Q: What does PET-OMAD-S+D3(BJ) (machine-learned potential) give for S6Sn2Ti (space group No. 12)?
A: The modulus of rigidity (Hill average) is 28.79 GPa and the polycrystalline Young's modulus (Hill) is 71.79 GPa.

Task: estimate the GGA-PBEsol result for Fe4HfSc (space group No. 216).
Answer: electronic density of states near the Fermi level (within about 0.4 eV) 0.841 states/eV per atom, spin polarisation of the electronic states near the Fermi level 2.26 % and maximum local spin moment 1.667 Bohr magnetons

Q: What does LDA give for the (111) surface of Cu (space group Fm-3m) (8.2 Å film) (remark: doubtful: it includes the strain energy of another functional's geometry)?
A: The surface formation energy is 1.8 J/m².
Experiment gives Cu (Fm-3m) a mean surface energy of 1.72 J/m² (polycrystal).

Task: estimate the GGA-PBEsol result for Co3Ni3Pt2 (space group No. 12).
Answer: density 13.08 g/cm^3, average distance from each atom to its closest neighbor 2.536 angstrom, lattice parameter along the a axis 8.779 angstrom, b-axis lattice constant 5.182 angstrom, cell length c 5.072 angstrom and β (conventional cell) 125.2 deg

Task: estimate the GGA-PBE result for the Au2Ba (11-20) surface (space group No. 191) (7.2 Å thick film).
Answer: calculated bandgap 0.0 eV

Task: estimate the GFN1-xTB (tight binding) result for a nanosheet of Mo3SSe5.
Answer: average in-plane Young's modulus of the sheet 74.95 N/m

Task: estimate the r²SCAN result for As4NbTa (space group No. 8).
Answer: shortest interatomic distance 2.439 angstrom

Q: What does PBE+D3(BJ) give for MoS4Ta (space group No. 8)?
A: The average layer spacing d_avg is 5.880 angstrom.

Task: estimate the GGA-PBEsol result for a neutral missing yttrium atom in pyrochlore yttrium zirconate (44-atom supercell).
Answer: calculated widest DOS gap near the Fermi level EF 2.935 eV and calculated HOMO-LUMO gap 0.000 eV

Q: What does r²SCAN give for a gallium atom occupying a germanium lattice site (site 2 of 2) in GePdPtSi (space group No. 6) (with 12.5% gallium)?
A: The lattice parameter along the a axis is 5.671 angstrom, the b-axis lattice constant is 3.577 angstrom, the cell length c is 6.154 angstrom, the mean distance between the dopant and its 8 nearest neighbours is 2.677 angstrom and the relative change in mean atomic volume is -0.299 %.

Q: What does GGA-PBEsol give for the AuGa (001) surface (space group No. 62) (9.5 Å thick film)?
A: The calculated bandgap is 0.0 eV.
As measured, bulk AuGa (B31, Pnma) has a band gap of 0 eV (a metal, no gap).

Q: What does PET-OMAD-S (machine-learned potential) give for MgTe5Zn4 (space group No. 160)?
A: The E_form is -0.5 eV/atom.

Q: What does LDA give for the (11-20) surface of alpha-MnTe (space group P63/mmc) (4.2 Å film) (remark: not the ground state)?
A: The net magnetic moment μ is 2.2 μB/atom.

Q: What does GGA-PBEsol give for neutral interstitial gallium in GaIn4Sb5 (space group No. 160) (30-atom cell, μi = μi(pure element))?
A: The defect formation enthalpy ΔHf is 1.1 eV.

Task: estimate the RPBE result for AlGaIn2O6 (space group No. 146).
Answer: electron band mass 0.24 mₑ

Task: estimate the PBE+D3(BJ) result for a nanosheet of antimony phosphide (space group No. 39) (1L).
Answer: average distance from each atom to its closest neighbor 2.458 angstrom, thickness d from the bottommost to the topmost atom 2.453 angstrom, lattice parameter along the a axis 3.702 angstrom and b-axis lattice constant 5.074 angstrom

Q: What does vdW-DF-C09 give for a neutral missing selenium atom (6-fold site) in a sheet of yttrium(III) selenide (35-atom supercell)?
A: The electron affinity (EA) is 4.6 eV.

Q: What does GGA-PBEsol give for CoFe2Ni (space group No. 123)?
A: The wavenumber of the lowest-lying optical phonon at the Brillouin zone centre (negative if imaginary) is 185.7 cm⁻¹.

Task: estimate the r²SCAN result for BiO3PbS3Sb (space group No. 1).
Answer: mh* (harmonic average over directions) 1.358 mₑ

Q: What does BLYP give for the alpha-cristobalite silica (100) surface (7.6 Å thick film)?
A: The electron affinity (EA) is 2.2 eV.
Measurements on SiO2 (amorphous) find an electron affinity of 0.9 eV (300 K, approximate).

Task: estimate the GGA-PBE result for a neutral S interstitial in sulvanite-type Cu3TaS4 (space group P-43m) (32-atom cell, from the pure elements).
Answer: defect formation enthalpy ΔHf 1.4 eV

Task: estimate the HSEsol result for a nanosheet of scacchite (manganese chloride) (2 layers thick) (remark: not the ground state).
Answer: ionization potential (IP) 7.8 eV

Q: What does PBE+D3(BJ) give for the B3N2P (010) surface (space group No. 8) (6.7 Å thick film)?
A: The ionization potential (IP) is 5.5 eV.

Task: estimate the GGA-PBE result for a neutral missing boron atom (5-fold site) in B4C2La (space group No. 38) (28-atom supercell).
Answer: electronic density of states near the Fermi level (within about 0.4 eV) 0.102 states/eV per atom